First-principles data

The (11-20) facet of intermetallic NiCu [P-6m2, #187] (t_film = 8.6 Å) was studied in optB88-vdW (remark: doubtful), where its degree of spin polarisation around E_F equals -35.88 %.
A (110)-oriented film of manganese cobalt silicide MnCo₂Si (roughly 8 Å in thickness, outermost Co sites occupied by Fe) was studied in PBEsol, where its degree of spin polarisation around E_F equals 30.55 % and its largest atomic spin magnetic moment equals 2.848 μB.
Within RPBE, a (10-10)-oriented film of Al (roughly 7 Å in thickness, outermost Al sites occupied by Ru) is found to have a degree of spin polarisation around E_F of -10.03 % and a largest atomic spin magnetic moment of 0.187 μB.
Within PBE, the point defect Mn_{Fe} (next to 2 Co, 4 Fe and 6 Ni) in intermetallic Fe₂CoNi₂ [Cm, #8] (x_Mn = 16.7%) is found to have a degree of spin polarisation around E_F of -44.51 %, a total spin moment m_s of the cell of 24.96 μB and a largest atomic spin magnetic moment of 3.000 μB.
The (111) facet of L12 Fe₃Ga [Pm-3m, #221] (t_film = 8.4 Å) was studied in PBE (remark: doubtful), where its degree of spin polarisation around E_F equals -60.92 %.
Within LDA, the point defect Ga_{Si} in iron silicide Fe₃Si [Fm-3m, #225] (1 of 8 replaced) (remark: doubtful: the average over energy may be far from the value at the Fermi level itself, and can even change the other way) is found to have a degree of spin polarisation around E_F of 25.43 %.
Within PBE+D3(BJ), a 2D sheet of VSnS₂Se₂ [Pm, #6] (1-layer) (remark: doubtful: differences from other cells or methods may come from unequal k-meshes, smearings or other settings) is found to have a degree of spin polarisation around E_F of 52.57 % and a largest atomic spin magnetic moment of 0.934 μB.
Within PBE, a (110)-oriented film of intermetallic CoPt (roughly 11 Å in thickness, outermost Pt sites occupied by Al) (remark: doubtful) is found to have a degree of spin polarisation around E_F of -70.51 %.
Within PBEsol, the (110) facet of intermetallic PrScAgZn [P4mm, #99] (t_film = 4.7 Å) is found to have a degree of spin polarisation around E_F of 71.59 % and a largest atomic spin magnetic moment of 2.102 μB.
Within PBEsol, the (110) facet of intermetallic FeAl [Pm-3m, #221] (t_film = 4.0 Å) is found to have a degree of spin polarisation around E_F of -47.53 %.
The (100) surface of MnFeNi2 [I-4m2] (7.1 Å film) was studied in PBE (remark: doubtful), where its degree of spin polarisation around E_F equals -49.97 %.
Within revPBE, Ta₃Co₃Ge₂Si [P-62m, #189] is found to have a degree of spin polarisation around E_F of -4.79 % and a largest atomic spin magnetic moment of 0.336 μB.